According to ωB97X-D3(BJ), the transition state for the abstraction channel leading to MoO<sub>2</sub>Cl + SiCl<sub>4</sub> in the gas-phase reaction of MoO<sub>2</sub>Cl<sub>2</sub> with SiCl<sub>3</sub> (doublet path) has a d(Mo–Cl) of the breaking bond of 2.37 Å, a Mayer bond order for the Mo-Cl bond being cleaved of 0.72, a bond-forming Si···Cl distance of 2.50 Å and a Mayer bond order of the incipient Si···Cl bond of 0.46.
At the rev-vdW-DF2 level, the Al(N(CH<sub>3</sub>)<sub>2</sub>)2Cl surface species on the (Al,Co)-terminated CoAl(110) facet shows a vibrational zero-point energy change accompanying adsorption of 0.05 eV, a q<sub>ads</sub> (Bader) of -0.34 e, a change in work function due to adsorption of one adsorbate per 0.91 nm² of -0.43 eV and a highest unscaled harmonic adsorbate frequency ω<sub>max</sub> of 3000 1/cm.
At the optB88-vdW//rev-vdW-DF2 level, the AlBr adsorbate on W(110) (remark: the same calculation in rev-vdW-DF2 missed its lab check) shows an adsorption energy ΔE<sub>ads</sub> (exothermic negative) of -2.78 eV and a formation energy referenced to solid Al and gas-phase HBr and H<sub>2</sub> of -2.59 eV.
According to HSE06 (relaxed in HSE06), an interstitial O<sub>2</sub> molecule in a-InGaZnO of composition In:Ga:Zn = 1:3:2 (mean over sites beside voids, Fermi level at the conduction band minimum, against O2 gas) (remark: a learned potential made the glass; not checked against measurements, and a related check on crystals missed; without dispersion) has a formation energy of the defect in the 0 charge state of 1.06 eV, a formation energy of the defect in the -1 charge state of 0.25 eV and a formation energy of the defect in the -2 charge state of -0.43 eV.
At the HSE06 on r²SCAN geometries level, a Zn atom (bonded to 4 O; to 5 O without the defect; 2.88 Å from the defect) at an O vacancy holding one H (charge +1; as H on metal; the missing O was bonded to 1 Ga and 3 Zn; nearest metals Zn at 1.7 Å, Zn at 1.9 Å, Zn at 2.2 Å, Ga at 2.9 Å and Zn at 2.9 Å) in amorphous phase of In-Ga-Zn-O with 1:3:6 cation stoichiometry (remark: such values missed their lab check; a learned potential made the glass) shows a ⁶⁷Zn NMR quadrupolar coupling parameter C_Q of 45.4 MHz.
According to transition-state theory on ωB97M-V//r²SCAN+rVV10, the reaction aniline → NHPh* + H* (by N-H scission, opening one of the surface's Si-N bonds) on amorphous Si3N4 with 4.3 NH2 and 4.3 NH per nm² (1.16 nm² cell, gas at 10 Pa) (remark: r2SCAN+rVV10 missed its lab check on sticking probabilities; its edge-sharing tetrahedra may be unusually reactive; one patch of a glass that a learned potential made; the adsorbed and transition states count from slightly different forms of the surface; the product can fall back, so it assumes a further step that takes 1 s; the slab has a lower form) has a log10 of the site-normalized net reaction rate in s⁻¹ at 150 °C, with competing channels neglected of -10.3, a log10 of the site-normalized net reaction rate in s⁻¹ at 250 °C, with competing channels neglected of -8.6, a log10 of the site-normalized net reaction rate in s⁻¹ at 350 °C, with competing channels neglected of -8.5 and a log10 of the site-normalized net reaction rate in s⁻¹ at 450 °C, with competing channels neglected of -9.2.
At the DFT (PBEsol) level, Pca21-phase ZrO<sub>2</sub> doped with 6.25% Y and 3.12% Ge (cation-site basis) and containing 1.56% compensating O vacancies (O-site basis) (stress-free, one quasi-random Zr29Y2GeO63 cell, single domain, axis 1 the long one and 3 along the polarization as counted from fluorite) (remark: not checked against measurements; functionals disagree widely) shows a stress-form piezoelectric constant (e33) of -1.20 C/m2.
At the ωB97M-V//ωB97X-D3(BJ) level, electron-impact cracking of YCl<sub>2</sub>Br gas to YCl<sub>2</sub>⁺ + Br + 2e⁻ (remark: not checked against measurements) shows a reaction threshold energy from thermochemistry at 0 K of 11.17 eV.